Computed values

DFT (PBE) gives Pt4GeSi [P-6m2] a ΔHf of -0.3 eV/atom. r2SCAN meta-GGA gives monoclinic CuSbI4 [P2/m] (remark: doubtful: it includes the strain energy of another functional's geometry) a ΔHf of -0.4 eV/atom. PBE+U gives monoclinic RbFeSi3O8 [C2] a ΔHf of -2.9 eV/atom. DFT (PBE) predicts that hexagonal Pd6Ge2Si [P-6] (remark: doubtful: it includes the strain energy of another functional's geometry) has a ΔHf of -0.6 eV/atom. PET-OMat-S (machine-learned potential) gives Zn3HgS2Se2 [Cm] a ΔHf of -0.6 eV/atom. PET-OMat-S+D3(BJ) (machine-learned potential) gives monoclinic B3V3N8 [Pm] a ΔHf of -0.6 eV/atom. r2SCAN meta-GGA gives orthorhombic W2MoS9 [Cmmm] a ΔHf of -0.1 eV/atom. DFT-LDA predicts that rhombohedral ScCdInO4 [R3m] has a ΔHf of -2.4 eV/atom. TPSS predicts that cubic CdZnAl4O8 [F-43m] has a ΔHf of -2.6 eV/atom. MACE-MPA-0 (machine-learned potential) gives VMo3S6Se2 [Pm] (remark: doubtful: it includes the strain energy of another functional's geometry) a ΔHf of -0.8 eV/atom. DFT (PBE) predicts that cubic FePtNi2 [F-43m] (remark: doubtful: it includes the strain energy of another functional's geometry) has a ΔHf of 0.3 eV/atom. DFT (PBE) predicts that orthorhombic Sc7YN8 [Cmmm] (remark: doubtful: it includes the strain energy of another functional's geometry) has a ΔHf of -1.9 eV/atom. DFT-LDA predicts that Ba2TiSnO6 [P4/mmm] has a ΔHf of -3.0 eV/atom. PET-OMat-S (machine-learned potential) gives orthorhombic Fe2PtNi [Pmmm] a ΔHf of -0.1 eV/atom. PET-OMat-S (machine-learned potential) predicts that AlAgCu2 [P2/m] has a ΔHf of 0.0 eV/atom. DFT (PBE) gives LuZn3PAs2 [P-6m2] (remark: doubtful: it includes the strain energy of another functional's geometry) a ΔHf of -0.4 eV/atom. DFT (PBE) predicts that trigonal MgCdZnTe3 [P3m1] has a ΔHf of -0.6 eV/atom. DFT (PBEsol) predicts that trigonal Cd6S5Te [P3m1] has a ΔHf of -0.6 eV/atom. DFT (PBE) predicts that SbInS2Te [Imm2] has a ΔHf of -0.2 eV/atom. vdW-DF predicts that rhombohedral ordered In0.8Ga0.2Sb [R3m] has a ΔHf of -0.2 eV/atom. PBE+D3(BJ) predicts that trigonal ordered MoS0.75Se1.25 [P3m1] (ordered, space group P3m1, 30% unlike pairs) has a ΔHf of -0.8 eV/atom. DFT (PBEsol) predicts that tetragonal ordered Al0.2Sc0.8N [I4/m] has a ΔHf of -1.9 eV/atom. r2SCAN meta-GGA gives tetragonal yttrium tetraboride [P4/mbm] a ΔHf of -0.7 eV/atom. Measurements on it find a formation enthalpy of -261.7 kJ/mol (UB4 type, 298 K, reaction calorimetry with Pt). PET-OMat-S (machine-learned potential) gives hexagonal Co4InTl [P-6m2] a ΔHf of 0.5 eV/atom. PET-OMAD-S (machine-learned potential) predicts that Sc5AlN6 [P31m] has a ΔHf of -1.8 eV/atom. MACE-MPA-0 (machine-learned potential) predicts that rhombohedral zinc tin trioxide [R32] has a ΔHf of -1.7 eV/atom. MACE-MPA-0 (machine-learned potential) predicts that cubic LiGaIr4O8 [F-43m] has a ΔHf of -0.9 eV/atom. r2SCAN meta-GGA gives rhombohedral MnCo3PbSi3 [R3] (remark: doubtful: it includes the strain energy of another functional's geometry) a ΔHf of 0.0 eV/atom. DFT (PBEsol) predicts that trigonal GaSc2N3 [P-3m1] has a ΔHf of -1.4 eV/atom. MACE-MPA-0 (machine-learned potential) predicts that tetragonal ordered Ti0.25Zr0.75O2 [I4/mmm] has a ΔHf of -3.3 eV/atom. MACE-MPA-0 (machine-learned potential) gives rhombohedral SrCaIr3O8 [R3m] a ΔHf of -1.6 eV/atom. DFT (PBE) gives hexagonal ordered Mg0.5Zn0.5O [P-6m2] a ΔHf of -2.1 eV/atom.